bare InAs(110) by PBEsol ΔSCF on r2SCAN+rVV10 geometries (remark: its calibration, in a metal, may not carry over) → interior In 3d5/2 BE (depth ≈ 5 Å, vs. E_vac, one-point calibration to experiment) 448.92 eV, interior As 3d5/2 BE (depth ≈ 5 Å, vs. E_vac, one-point calibration to experiment) 45.45 eV
MoSi2(10-11) surface reaction SiICH3* → SiCH3* + I* (hexagonal crystal structure, Si-terminated slab) by harmonic transition-state theory on rev-vdW-DF2 (remark: this method missed its lab check on barriers; the surface itself rearranges) → log10 of the reverse rate constant in s⁻¹ at 300 °C, per site at unit coverages 4.9
Si(100)-(2×1):H with one H on each dimer atom, etch step (*Si)2(*SiH)SiH + HF(g) + H2O(g) → (*Si)(*SiH)SiHF + *SiH + H2O(g) (HF breaking the Si-Si back bond, with H2O as the proton's relay), 1.18 nm² surface cell by ωB97M-V//r2SCAN+rVV10 (remark: r2SCAN+rVV10 missed its lab check on barriers) → Ea from the adsorbed state 1.73 eV, transition-state energy relative to the separated reactants 0.99 eV, reverse barrier from the adsorbed products 1.90 eV
CH3N on the Al/Sc-terminated (111) surface of Al3Sc by rev-vdW-DF2 → d(C_ads–Sc_surf), shortest 2.63 Å, d(H_ads–Sc_surf), shortest 2.26 Å, d(N_ads–Al_surf), shortest 1.91 Å, d(N_ads–Sc_surf), shortest 2.13 Å, max. C-H bond length (adsorbate) 1.14 Å, carbon–nitrogen bond length in the adsorbate 1.46 Å
isolated slab with 8 metal-atom layers built from bulk ferroelectric Pca21 HfO2 in the (101) orientation, polar c axis, -3% in-plane biaxial strain, unpassivated, face labels refer to the polarization before relaxation by one-shot HSE06 on r2SCAN+rVV10 orbitals and geometries (remark: not checked against measurements; the film left that phase as it relaxed, and what it became depends on the search) → surface excess energy per unit area, averaged over both sides and referenced to the equally strained crystal 1.654 J m⁻², energy relative to the unstrained bulk monoclinic (P21/c) phase 601.8 meV per cation
bare W(110) versus amorphous Si3N4 with 4.3 NH2 and 4.3 NH per nm², initial uptake of tetrakis(dimethylamido)hafnium after the inhibitor bis(dimethylamino)dimethylsilane (100 Pa; a layer with a one-molecule gap in each cell wherever it stays), precursor supplied at 10 Pa by transition-state theory on rev-vdW-DF2//r2SCAN+rVV10 (no better than guessing on published processes) (remark: this method missed its lab check on sticking probabilities; first steps on ideal surfaces, not a film's selectivity; one patch of a glass that a learned potential made; the slab has a lower form; this approach missed its lab check on selectivity; uptake on W(110) may be too high) → log10 uptake rate on W(110) minus log10 uptake rate on Si3N4 at 150 °C 3.5, log10 uptake rate on W(110) minus log10 uptake rate on Si3N4 at 250 °C 4.9, log10 uptake rate on W(110) minus log10 uptake rate on Si3N4 at 350 °C 5.8
the gas-phase dissociative ionization e⁻ + MgClBr → MgBr + Cl⁺ + 2 e⁻ by PBE0-D3(BJ)//ωB97X-D3(BJ) (remark: not checked against measurements) → thermochemical threshold at 0 K 17.55 eV
α-cristobalite SiO2(101) with 2.4 OSiMe3 and 2.4 OH per nm², O atom (in C5H10O2; bonded to H and C; accepting an H bond from O) of reacted tBuCOOH (turned into C6H13O2 (with CH3 from the slab, on Si)), coverage 0.61 per nm² by PBEsol ΔSCF on r2SCAN+rVV10 geometries (remark: not checked against measurements; one of several forms of this termination; other products may be lower) → core-level O 1s binding-energy shift (relative to O bonded to H and C in gaseous tBuCOOH) -1.87 eV
amorphous-phase InGaZnO4, In atom (with a share of the trapped electrons; neighbours O at 2.17, 2.20, 2.22 and 2.25 Å; nearest metal In at 2.84 Å; 2.03 Å from the defect) at an O vacancy (charge 0; the missing O was bonded to 2 In, 1 Ga and 1 Zn; nearest metals In at 2.0 Å, In at 2.1 Å, Ga at 2.4 Å, Zn at 2.4 Å and In at 3.2 Å) by r2SCAN (remark: not checked against measurements; a learned potential made the glass; with the core hole its sign may differ) → In 1s BE shift (initial state only) vs. mean In BE of the defect-free film 0.31 eV, defect-induced initial-state shift in the In 1s binding energy of the same atom 0.47 eV
Ir in Fm-3m, freestanding [100]-oriented nanowire, 1.23 nm in diameter,, 32 atoms per unit cell by r2SCAN → average bond length change upon relaxation from the ideal cut -1.7 %, max. NW cross-sectional width (nucleus to nucleus) 10.9 Å
ionizing electron–Rh(CO)(NH3) collision in the gas phase that yields the Rh(CO) cation, a neutral NH3 fragment and 2 free electrons by PBE0-D3(BJ)//ωB97X-D3(BJ) (remark: not checked against measurements) → thermochemical threshold at 0 K 9.14 eV
monoclinic ZrO2, C interstitial, in the lowest-lying minimum on its diffusion path by HSE06 (remark: a rival form or path lies close; not checked against measurements) → lowest of the three principal elastic dipole components, charge +4, Fermi level pinned to the VBM (positive = lattice dilation) 9.3 eV, intermediate principal double-force moment of the defect (elastic dipole, positive = expansive), charge +4, Fermi level at the top of the valence band 13.0 eV, highest principal component of the elastic dipole tensor, P_max (charge state +4, Fermi level at the valence band maximum, positive for expansion of the host) 28.2 eV